Computed values

Ni4Si3 [Cmcm]
functional: r²SCAN
net spin moment: 0.0 μB per atom

Bi4O5S [#2]
functional: r2SCAN+rVV10
net spin moment: 0.0 μB per atom

TiHfLa3LiO9 [#14]
functional: r²SCAN
net spin moment: 0.0 μB per atom

Fe2Zn3GeS8 [#7]
functional: HSE
net spin moment: 0.0 μB per atom

Ag2MoS4 [I-42m]
functional: r²SCAN
net spin moment: 0.0 μB per atom

SrCu3O3 [P1]
functional: r²SCAN
net spin moment: 0.0 μB per atom

RaTe3 [P4bm]
functional: r2SCAN+rVV10
net spin moment: 0.0 μB per atom

Cr2NiRb2Te4 [#69]
functional: r2SCAN+rVV10
net spin moment: 0.0 μB per atom

Ba2La2NiAs4 [P21/c]
functional: r²SCAN
remark: the magnetic order is undecided
net spin moment: 0.0 μB per atom

TiGe3 [#139]
functional: r²SCAN
net spin moment: 0.0 μB per atom

YbDy [#166]
functional: r²SCAN
remark: 4f moments left out
net spin moment: 0.0 μB per atom

Ga3Y2 [#71]
functional: r²SCAN
net spin moment: 0.1 μB per atom

Nb3TaC4 [#166]
functional: r²SCAN
net spin moment: 0.0 μB per atom

Nb2Sn4Hf2O13 [#5]
functional: r²SCAN
net spin moment: 0.0 μB per atom

IrCa3O5 [#123]
functional: r²SCAN
net spin moment: 0.0 μB per atom

Ni9Li36Ge2O31 [#5]
functional: r2SCAN+U
remark: the magnetic order is undecided
net spin moment: 0.2 μB per atom